Simulation summary

Tl2Nb6VCl18 (R-3), (01-12) surface, ending in Tl over Cl | r²SCAN+U | isotropic part of the surface stress tensor (positive for tension): 0.1 N/m
rhombohedral Fe3Ge2 (01-12) (R-3m), terminated by Fe over Ge | r2SCAN | isotropic part of the surface stress tensor (positive for tension): 0.7 N/m
TlAgO2 (R-3m), (0001) surface, ending in half a plane of Ag over O | r2SCAN | isotropic part of the surface stress tensor (positive for tension): 0.2 N/m
AuIn2 (Fm-3m), (100) surface, ending in half a plane of Au over 2 In | r2SCAN | isotropic part of the surface stress tensor (positive for tension): -0.3 N/m
triclinic Cs3La(N3)6 (001) (P-1), terminated by N over N and CsN | r2SCAN | isotropic part of the surface stress tensor (positive for tension): 0.0 N/m
cubic BaPtGa (100) (P2_13), terminated by Pt over BaGa | r2SCAN | isotropic part of the surface stress tensor (positive for tension): -0.4 N/m
rhombohedral CaVO3 (10-11) (R-3c), terminated by half a layer of CaO over O | r2SCAN | isotropic part of the surface stress tensor (positive for tension): -0.9 N/m
tetragonal Mg7Sn (101) (I4/mmm), terminated by half a layer of Sn over Mg | r2SCAN | isotropic part of the surface stress tensor (positive for tension): 0.8 N/m
monoclinic Sc6As2S (010) (C2/m), terminated by Sc6As2S over Sc6As2S | r2SCAN | isotropic part of the surface stress tensor (positive for tension): 1.3 N/m
monoclinic iron digermanide (10-1) (C2/m), terminated by Ge over Ge and Fe | r2SCAN | isotropic part of the surface stress tensor (positive for tension): -0.1 N/m
orthorhombic BaAu2SnS4 (010) (C222_1), terminated by Ba over 2 S | r²SCAN+rVV10 | isotropic part of the surface stress tensor (positive for tension): 0.1 N/m
HfCuSi (Pnma), (001) surface, ending in Cu over Si | r2SCAN | isotropic part of the surface stress tensor (positive for tension): 1.9 N/m